Ag1 Ni2 Ru1 in R-3m, at the lattice parameters of CoNi2Ag by LDA → near-Fermi-level density of states (DOS, window half-width ≈ 0.2 eV) 1.122 states/eV per atom